Calculated properties

- single Rh adatom at a close-packed step on the Al(100) surface: transition-state theory on r2SCAN+rVV10 (remark: this method missed its lab check on barriers; the adatom is metastable, as it's lower once it enters or rearranges the surface; the prefactor is assumed, and may be tenfold off) hop frequency per pathway along the bottom of the step at 25 °C 1.6 s⁻¹, hop frequency per pathway along the bottom of the step at 100 °C 440 s⁻¹, hop frequency per pathway along the bottom of the step at 250 °C 270000 s⁻¹, hop frequency per pathway along the bottom of the step at 400 °C 9.3e+06 s⁻¹
- V_O filled by two H in amorphous In-Ga-O, In:Ga = 1:1, avg. over sites: HSE06 (relaxed in HSE06) + transition-state theory with r2SCAN prefactors (remark: a learned potential made the glass; not checked against measurements) log10 hop frequency per second over the lowest barrier taking two H bonded to metals to one H bonded to a metal plus a hydroxyl, charge 0, 100 °C -3.2, log10 hop frequency per second over the lowest barrier taking two H bonded to metals to one H bonded to a metal plus a hydroxyl, charge 0, 250 °C 1.4
- α-quartz SiO$_{2}$(0001) with a geminal silanol surface concentration of 9.7 × 10¹⁴ cm⁻², surface O atom (bonded to H and Si, and to In of the adsorbate; donating an H bond to O; 0.2 Å below the adsorbate-free surface's top heavy atom) beside the adsorbed product of the step O-H* + InMe3 → O-InMe2* + CH4, surface concentration Γ = 0.70 nm⁻²: r2SCAN+rVV10 (remark: the product may have lower forms) d(O–H) 0.99 Å, d(O–Si) 1.64 Å, d(O–In_ads) 2.37 Å, length of the hydrogen bond donated to oxygen, measured between H and the acceptor 1.68 Å
- interstitial H near the interface of amorphous Al2O3 on SnO(001), 0.0 Å into the SnO from interface 1, bonded to 1 O at charge +1, bonded to 1 Sn at charge -1, Fermi level at the VBM of SnO, against H2 molecules: HSE06+D3(BJ) (remark: one site in one model; its depth differs with its charge; not checked against measurements) formation energy of the defect with charge q = +1 -1.35 eV